Computed values

r2SCAN with spin–orbit coupling predicts that triclinic C7H6Cl2O3S in P-1, triclinic has a valence spin splitting of 0.00 meV, a valence spin splitting coefficient α of 0.00 eV Å, a conduction spin splitting of 0.00 meV and a conduction spin splitting coefficient α of 0.00 eV Å.

r2SCAN with spin–orbit coupling predicts that monoclinic C10H8Br2N2Pd in C2/c, monoclinic has a valence spin splitting of 0.00 meV, a valence spin splitting coefficient α of 0.00 eV Å, a conduction spin splitting of 0.00 meV and a conduction spin splitting coefficient α of 0.00 eV Å.

r2SCAN with spin–orbit coupling gives trigonal SnCd2Cs3Cl9 in P-3m1, trigonal a valence spin splitting of 0.00 meV, a valence spin splitting coefficient α of 0.00 eV Å, a conduction spin splitting of 0.00 meV and a conduction spin splitting coefficient α of 0.00 eV Å.

r2SCAN with spin–orbit coupling gives orthorhombic bismuth copper oxysulfide in C222_1, orthorhombic a valence spin splitting of 8 meV and a conduction spin splitting of 5 meV.

r2SCAN with spin–orbit coupling predicts that wadsleyite (magnesium orthosilicate) has a valence spin splitting of 0.00 meV, a valence spin splitting coefficient α of 0.00 eV Å, a conduction spin splitting of 0.00 meV and a conduction spin splitting coefficient α of 0.00 eV Å.

r2SCAN with spin–orbit coupling predicts that BaCa4Te5 in C2/m has a valence spin splitting of 0.00 meV, a valence spin splitting coefficient α of 0.00 eV Å, a conduction spin splitting of 0.00 meV and a conduction spin splitting coefficient α of 0.00 eV Å.

r2SCAN with spin–orbit coupling gives cubic RuVLiSi in F-43m, cubic a valence spin splitting of 0.00 meV and a conduction spin splitting of 0.00 meV.

r2SCAN with spin–orbit coupling gives orthorhombic GaTlSb2O8 in Cmmm, orthorhombic a valence spin splitting of 0.00 meV, a valence spin splitting coefficient α of 0.00 eV Å, a conduction spin splitting of 0.00 meV and a conduction spin splitting coefficient α of 0.00 eV Å.

r2SCAN with spin–orbit coupling gives monoclinic C20H22N2O10S2Zn in C2/m, monoclinic a valence spin splitting of 0.00 meV, a valence spin splitting coefficient α of 0.00 eV Å, a conduction spin splitting of 0.00 meV and a conduction spin splitting coefficient α of 0.00 eV Å.

r2SCAN with spin–orbit coupling gives La3CuO6 in P2/m a valence spin splitting of 0.00 meV, a valence spin splitting coefficient α of 0.00 eV Å, a conduction spin splitting of 0.00 meV and a conduction spin splitting coefficient α of 0.00 eV Å.

r2SCAN with spin–orbit coupling gives orthorhombic magnesium scandium sulfide in Pnma, orthorhombic a valence spin splitting of 0.00 meV, a valence spin splitting coefficient α of 0.00 eV Å, a conduction spin splitting of 0.00 meV and a conduction spin splitting coefficient α of 0.00 eV Å.

r2SCAN with spin–orbit coupling predicts that tetragonal AuRb2HCl6 in I4/mmm, tetragonal has a valence spin splitting of 0.00 meV, a valence spin splitting coefficient α of 0.00 eV Å, a conduction spin splitting of 0.00 meV and a conduction spin splitting coefficient α of 0.00 eV Å.

r2SCAN with spin–orbit coupling predicts that RbKZnPb in Amm2 has a valence spin splitting of 19 meV, a conduction spin splitting of 80 meV and a conduction spin splitting coefficient α of 1.1 eV Å.

r2SCAN with spin–orbit coupling predicts that triclinic C20H14Cl6Hg3N4 in P-1, triclinic has a valence spin splitting of 0.00 meV, a valence spin splitting coefficient α of 0.00 eV Å, a conduction spin splitting of 0.00 meV and a conduction spin splitting coefficient α of 0.00 eV Å.

r2SCAN with spin–orbit coupling gives monoclinic CuLaSeS in P2_1/c, monoclinic a valence spin splitting of 0.00 meV, a valence spin splitting coefficient α of 0.00 eV Å, a conduction spin splitting of 0.00 meV and a conduction spin splitting coefficient α of 0.00 eV Å.

r2SCAN with spin–orbit coupling predicts that AlSnAsO6 in P-31c has a valence spin splitting of 0.00 meV, a valence spin splitting coefficient α of 0.00 eV Å, a conduction spin splitting of 0.00 meV and a conduction spin splitting coefficient α of 0.00 eV Å.

r2SCAN with spin–orbit coupling gives monoclinic ZrLi2Na2Se4 in C2/m, monoclinic a valence spin splitting of 0.00 meV, a valence spin splitting coefficient α of 0.00 eV Å, a conduction spin splitting of 0.00 meV and a conduction spin splitting coefficient α of 0.00 eV Å.

r2SCAN with spin–orbit coupling predicts that trigonal SnMg2Tl3F9 in P-3m1, trigonal has a valence spin splitting of 0.00 meV, a valence spin splitting coefficient α of 0.00 eV Å, a conduction spin splitting of 0.00 meV and a conduction spin splitting coefficient α of 0.00 eV Å.

r2SCAN with spin–orbit coupling predicts that triclinic Ti3Sc4O12 in P1, triclinic has a valence spin splitting of 0.00 meV and a conduction spin splitting of 0.00 meV.

r2SCAN with spin–orbit coupling gives orthorhombic bismuth trifluoride in Pnma, orthorhombic a valence spin splitting of 0.00 meV, a valence spin splitting coefficient α of 0.00 eV Å, a conduction spin splitting of 0.00 meV and a conduction spin splitting coefficient α of 0.00 eV Å.

r2SCAN with spin–orbit coupling predicts that orthorhombic LaK2Cl5 in Pnma, orthorhombic has a valence spin splitting of 0.00 meV, a valence spin splitting coefficient α of 0.00 eV Å, a conduction spin splitting of 0.00 meV and a conduction spin splitting coefficient α of 0.00 eV Å.

r2SCAN with spin–orbit coupling gives Lu11Y5O24 in C2 a valence spin splitting of 0.00 meV, a valence spin splitting coefficient α of 0.05 eV Å and a conduction spin splitting of 0.00 meV.

r2SCAN with spin–orbit coupling gives orthorhombic Ba4Sb2SiS11 in Cmc2_1, orthorhombic a valence spin splitting of 0.00 meV and a conduction spin splitting of 4 meV.

r2SCAN with spin–orbit coupling predicts that C13H12F3N5 in P-1 has a valence spin splitting of 0.00 meV, a valence spin splitting coefficient α of 0.00 eV Å, a conduction spin splitting of 0.00 meV and a conduction spin splitting coefficient α of 0.00 eV Å.